[RPBE//rev-vdW-DF2] loss of one H atom from adsorbed CH2CHCHCHO to the Ru(0001) surface, leaving CH2CHCHCO* and H* (remark: not checked against measurements): reaction energy (each species adsorbed separately) = -0.30 eV